DFT results

* wurtzite zinc oxide, zinc vacancy defect complexed with a nitrogen substitutional on oxygen (v_{Zn}–N_{O}), charge -2, spin 1/2, about Cs symmetry, nucleus: O with 3 Zn at 1.88 Å, 3.64 Å from the atom with the most spin: PBEsol on HSE06 geometries ¹⁷O A_iso -0.95 MHz, anisotropic ¹⁷O hyperfine coupling constant b (A∥ = a + 2b) -1.32 MHz, ¹⁷O quadrupolar coupling constant C_Q 4.30 MHz, spin-up minus spin-down electron count in the atom's Voronoi cell 0.007 electrons
* selenium–niobium neutral-atom pair in isolation, lowest potential curve found, separated-atom asymptote set to zero: scalar-relativistic LDA (remark: not checked against measurements) energy relative to the separated atoms at R = 0.3 Å 8781.7 eV, energy relative to the separated atoms at R = 0.35 Å 5886.2 eV, energy relative to the separated atoms at R = 0.4 Å 4079.2 eV, energy relative to the separated atoms at R = 0.45 Å 2949.1 eV, energy relative to the separated atoms at R = 0.5 Å 2163.3 eV, energy relative to the separated atoms at R = 0.6 Å 1143.4 eV